Calculated properties

DFT (LDA) gives Pca2₁ Hf0.5Zr0.5O2 with Sr on 6.25% and Ta on 12.5% of the cation sites (stress-free, one quasi-random Hf13Zr13Ta4Sr2O64 cell) (remark: not checked against measurements) a calculated electronic band gap (counting any defect levels) of 3.53 eV.
HSE06 ΔSCF on r²SCAN+rVV10 geometries gives a C atom (in a molecule with no bond to the surface; bonded to 3 H and Si; one of 6 alike) of intact adsorbed SiMe3(NHSiMe3) on amorphous SiO2 with 4.1 OH per nm² (coverage 0.69 per nm²) (remark: not checked against measurements; one small patch, and a learned potential made the glass; the surface is metastable, as it has a lower form) a core-level C 1s binding-energy shift (relative to C bonded to 3 H and Si in gaseous SiMe3(NHSiMe3)) of -0.23 eV.
DD-r²SCAN predicts that Be on Ga's site next to a vacancy of Ga in wurtzite GaN [P63mc] (net spin 2 μB at charge 0 and 3 μB at charge -1) (remark: the same atoms are lower as another defect; may be a broken-symmetry spin state; the spin is unsure; the carrier's state changes on the way, so the curve is extrapolated; the carrier changes its orbital on the way; from an extrapolated curve; such barriers missed their lab check, and real ones can be far lower) has an electron capture barrier E_b (classical, CCD, initial charge state q = 0) of 1.84 eV.
harmonic transition-state theory on optB88-vdW//rev-vdW-DF2 gives the reaction CO* → C* + O* on Si-terminated NbSi2(10-12) precovered with 11.7 O per nm² (1.53 nm² cell) (remark: the same calculation in rev-vdW-DF2 missed its lab check on clean surfaces' barriers; the surface itself rearranges; the layer rearranges into a higher form than its reference, and a lower one may exist; the layer has a lower arrangement that the search missed; may include a further rebuilding of the surface) a log10(k_f/s⁻¹) at 200 °C of 8.8, a log10(k_f/s⁻¹) at 300 °C of 9.3 and a log10(k_f/s⁻¹) at 400 °C of 9.7.
harmonic transition-state theory on optB88-vdW//rev-vdW-DF2 gives N2H4* dissociation to NH2NH* + H* on Cl/Rh(211) with 5.6 Cl atoms/nm² (1.07 nm² cell) (remark: the same calculation in rev-vdW-DF2 missed its lab check on clean surfaces' barriers; the layer rearranges into a higher form than its reference, and a lower one may exist; any barrier to entering the layer is left out) a log10 γ (reaction probability per gas-phase collision with the surface, no blocking by the layer, 300 °C) of 0.0.
r²SCAN molecular dynamics gives the recoil ejection of WH from the surface of H-modified W(110) (28.3 H nm⁻² added to the bare surface) (kick along the outward normal to the group WH as a whole, which has 10 W-W and 4 W-H bonds to the surface and whose W lies 1.73 Å below the highest atom, 0.85 nm² cell at 0 K, one trajectory after a recoil of 11.28 eV, the departing fragment being the kicked atoms with any ligands that hung on them, less any that have broken away) a force pulling the departing fragment back at t = 16.19 fs of 2.80 eV/Å, a force pulling the departing fragment back at t = 31.8 fs of 4.46 eV/Å, a force pulling the departing fragment back at t = 50.73 fs of 3.88 eV/Å, a force pulling the departing fragment back at t = 71.3 fs of 2.90 eV/Å, a force pulling the departing fragment back at t = 96.99 fs of 2.32 eV/Å and a force pulling the departing fragment back at t = 130.39 fs of 1.87 eV/Å.
DFT-r2SCAN predicts that vacancy-mediated migration of tantalum in cubic AlRh [Pm-3m, #221] (on Al's site, paired with a vacancy of Al) has a net atomic charge of Ta from Bader analysis, lowest-energy state of 1.51 e, a magnetic moment of Ta in the lowest-energy state of 0 μ_B, a defect relaxation volume in the ground state of 0.7 Å3, a d_min(Ta-Rh) in the lowest-energy configuration of 2.57 Å and a d_min(Ta-Al) in the lowest-energy configuration of 3.00 Å.
r²SCAN+rVV10 gives an O atom (in C5H7O2; bonded to C, and to 2 Y of the surface) of reacted acetylacetone (enol) (split into C5H7O2 (on Y) and H (on O)) on fluorinated (111) surface of cubic bixbyite Y2O3 with 3.1 bridging F atoms per nm² (coverage 0.52 per nm²) (remark: other products may be lower) an internuclear distance of the oxygen-carbon bond of 1.29 Å, a closest O–Y contact distance to the surface of 2.55 Å, an O-Y bond length to surface (max) of 2.59 Å and a perpendicular height above the outermost heavy atom of the adsorbate-free substrate of 0.1 Å.
DFT-HSE06 predicts that Ru_Al in tetragonal AlInP2 [P-4m2, #115] has an emission FWHM at 300 K for hole capture in charge state -1 of 0.29 eV.
r²SCAN+rVV10 on rescaled PBEsol geometries gives a step kink (step edge ∥ [1-11]) on the (110) surface of cubic Ta [Im-3m, #229] (unreconstructed, from the vicinal (13 11 -4) and (11 7 -2) surfaces with kinks 9.5 and 7.6 Å apart and terraces 9.6 and 9.0 Å wide, mean of its two sorts of kink) (remark: this method missed its lab check; not converged with the slab's thickness or the k-mesh) a formation energy per kink of 102 meV, an inverse linear density of thermal kinks estimated at 25 °C with no kink–kink interaction of 7.8 nm, an inverse linear density of thermal kinks estimated at 200 °C with no kink–kink interaction of 2.0 nm and an inverse linear density of thermal kinks estimated at 400 °C with no kink–kink interaction of 1.1 nm.
r²SCAN on HSE06 geometries predicts that the Mg_Al–Ge_Al center in alpha-Al2O3 [R-3c, #167] (charge -1, spin 1/2, about C3 symmetry, nucleus: Mg with 6 O at 1.95 to 2.11 Å, part of the defect, 2.72 Å from the atom with the most spin) (remark: this charge is never the stable one) has an e²qQ/h for ²⁵Mg of 5.48 MHz and an atomic spin population (Voronoi partitioning) of -0.001 electrons.
rev-vdW-DF2//r²SCAN+rVV10 predicts that the reaction Zn* + F* + Al(CH3)3(g) → Zn(CH3)* + AlF(CH3)2(g) at a top Zn atom (originally bonded to 5 F) on ZnF2(101) (1.32 nm² cell) (remark: not checked against measurements) has an energy of reaction for ligand uptake of -0.30 eV.
PBEsol ΔSCF on r²SCAN+rVV10 geometries gives a C atom (in C4H13N2OZr; bonded to 3 H and N; one of 4 alike) of the adsorbed product of the step O-Zr(NMe2)3* + H2O → O-Zr(NMe2)2(OH)* + HNMe2 (earlier: Zr(NMe2)4 binds at O-H and loses NMe2 as HNMe2) on InGaZnO4 (amorphous, 6.9 surface OH per nm²) (coverage 0.86 per nm²) (remark: its lab check passed, but had no case like this; one small patch, and a learned potential made the glass; the surface is metastable, as it has a lower form; the product may have lower forms) a binding energy E_b of the carbon 1s level with respect to the vacuum level of the surface without adsorbates (calibrated to one measured line) of 290.51 eV.
TASK gives near-interface H interstitial in Si4O5N2/Si(001) (0.0 Å into the amorphous Si4O5N2 from interface 1, bonded to 1 Si at charge +1, bonded to 1 Si at charge -1) (remark: one site in one model; includes a wider rearrangement of the stack; its rebonding leaves an atom further out short of a bond; not converged with the cell's size; the same calculation in HSE06 missed its lab check) a disproportionation energy U_eff for 2 D^q → D^(q+1) + D^(q−1), q = 0 of 0.29 eV.
transition-state theory with Eckart tunneling on ωB97M-V//ωB97X-D3(BJ) gives the gas-phase reaction Sn(CH3)2I2 + HI → Sn(CH3)I3 + CH4 (remark: this method missed its lab check on rates) a log10(k_∞/cm³ molecule⁻¹ s⁻¹) at 100 °C of -30.3, a log10(k_∞/cm³ molecule⁻¹ s⁻¹) at 200 °C of -26.9, a log10(k_∞/cm³ molecule⁻¹ s⁻¹) at 300 °C of -24.6 and a log10(k_∞/cm³ molecule⁻¹ s⁻¹) at 400 °C of -22.9.
DFT-r2SCAN gives an O atom (bonded to 1 In and 2 Ga; 3.86 Å from the defect) at interstitial H (charge +1; as a hydroxyl; nearest metals Ga at 2.5 Å, In at 2.9 Å, In at 2.9 Å, Ga at 3.0 Å and Ga at 3.2 Å) in amorphous In-Ga-O with In:Ga = 1:2 (remark: not checked against measurements; a learned potential made the glass; the structure isn't a minimum in HSE06; without the cell's charged background, about 0.2 eV higher per unit of positive charge; with the core hole its sign may differ) an initial-state contribution to the O 1s binding energy shift from the average over O atoms in the defect-free film of 0.60 eV and a defect-induced initial-state shift in the O 1s binding energy of the same atom of 0.03 eV.